compound	space group	functional	result
Ge4Te3S	R3m	HSE06	magnetic moment 0.00 μB per atom
Tl2Pb(SeO4)2	R-3m, rhombohedral	r2SCAN+rVV10	calculated band gap 3.93 eV